Computed values

HSE06 predicts that Sc5Ni (C2/m, #12) (at 8 GPa) has a D(E) averaged from about 0.2 eV below to about 0.2 eV above E_F of 0.796 states/eV per atom.
r2SCAN gives Cu3InSn3Bi (Pmm2, #25) (remark: doubtful: the k-mesh, or the interpolation on it, may be too coarse) a D(E) averaged from about 0.2 eV below to about 0.2 eV above E_F of 0.327 states/eV per atom.